DFT results

Calculations on Cs3Ag2O4 in Cmcm, no. 63 with DFT (r2SCAN) yield an energy required to liberate one O2 molecule of 1.16 eV per molecule and a mass of O2 liberated in step 1 per unit mass of starting material of 2.4 %. With r2SCAN+rVV10, we obtain for RbSc2Cl2F5 in I4/mmm, no. 139 a magnetic moment of 0.00 μB per atom. Calculations on LuZrRu6B in F-43m, no. 216 with DFT (r2SCAN) yield a volume of 14.6 Å³/atom. Calculations on Sc(OH)2Br in Cc, no. 9 with r2SCAN+rVV10 yield a calculated E_g^dir of 4.68 eV.